Computed values

| Crystal | Symmetry | System | Functional | Remark | ΔE_sub [eV] |
|---|---|---|---|---|---|
| ZnTa2O6 | P42/mnm | Na substituting for Ta, 1 in 8 | DFT-r2SCAN | - | 13.38 |
| La1 P2 Rh2 | Cmme | Hf replacing La, 1 in 6 | DFT-HSE06 | - | 1.89 |
| Cu2 Mg2 Sn2 Sr1 | R-3m | Ag replacing Mg, 1 in 8 | DFT-PBEsol | - | 0.15 |
| C8 Si5 W3 | Cm | Ga replacing Si (site 5 of 5), 1 in 10 | DFT-HSE06 | doubtful: the cell isn't fully relaxed | 1.42 |
| Ni3GeS4 | I-42m | Sb substituting for Ni (site 1 of 2), 1 in 12 | PET-OMat-S (machine-learned potential) | - | 1.96 |
| rhombohedral perovskite LaAlO₃ | - | K replacing La, 1 in 8 | mBEEF | doubtful: it includes the strain energy of another functional's geometry | 8.84 |
| NiCu5Al2 | Fddd | Hg substituting for Al, 1 in 8 | r2SCAN+SOC | doubtful: it includes the strain energy of another functional's geometry | 1.57 |
| Cd1 S2 Zn1 | I-4m2 | Te replacing S (next to 2 Cd and 2 Zn), 1 in 16 | PET-OMat-S+D3(BJ) (machine-learned potential) | - | 1.16 |
| Ge3 Si10 Sn1 | R3m | Sb replacing Ge (site 2 of 3), 1 in 9 | PET-MAD-S 1.6 (machine-learned potential) | - | 0.84 |
| L12 PdCu₃ | Pm-3m | Sb replacing Pd, 1 in 8 | DFT-r2SCAN | - | 0.58 |
| Cs2 Pd1 Te2 | Pbam | Au replacing Pd, 1 in 8 | optB88-vdW | - | 0.59 |
| chalcopyrite ZnSnP₂ | - | Mo replacing Zn, 1 in 8 | DFT (LDA) | doubtful: it includes the strain energy of another functional's geometry | 1.77 |